Computed values

With r2SCAN+rVV10, we obtain for an m-ZrO₂ (1̄11) slab in vacuum (P21/c, 6 cation layers) (bare, doped with 2 Sm for Zr and 1 O vacancy per 44 Å² cell, dopants in the outermost cation layer) (remark: not checked against measurements) a Sm doping energy relative to bixbyite Sm₂O₃ as reactant and monoclinic ZrO₂ as product of -0.425 eV per Sm and a doping-induced shift of the dopant-side vacuum level relative to the far-side vacuum level of -1.17 eV.

With PBEsol on r2SCAN+rVV10 geometries, we obtain for a free-standing (001) film of 6 cation layers cut from monoclinic (P21/c) Hf0.5Zr0.5O2 (Hf and Zr in alternate planes, 2×1 cell, bare, doped with 2 Sm for Hf and 1 O vacancy per 53 Å² cell, dopants in the outermost cation layer at the face with the lower vacuum level before doping) (remark: not checked against measurements) a Sm doping energy relative to bixbyite Sm₂O₃ as reactant and monoclinic HfO₂ as product of -0.369 eV per Sm and a dopant-induced change in the vacuum energy difference across the slab (surface with higher E_vac before doping minus the opposite surface) of 1.39 eV.